Simulation summary

formula & case & method & remark & average phonon-defect scattering rate at 2 THz [ns⁻¹] & average phonon-defect scattering rate at 3 THz [ns⁻¹] & average phonon-defect scattering rate at 4 THz [ns⁻¹] & average phonon-defect scattering rate at 6 THz [ns⁻¹] & average phonon-defect scattering rate at 8 THz [ns⁻¹] & average phonon-defect scattering rate at 12 THz [ns⁻¹] \\
\hline
4H-silicon carbide & Ir$_{C}$ defect, 4H polytype, quasi-cubic (k) C site, charge -1, Ir relaxed off the site, no free-carrier scattering, 1e20 defects/cm³ & HSE06 (partly with r2SCAN force constants) + T-matrix and Boltzmann transport & the same calculation in r2SCAN missed its lab check on dopants that give free carriers; the defect's scattering is probably a little low; from a small supercell, whose images affect the defect strongly & 6.5 & 180 & 640 & 98 & 120 & 140 \\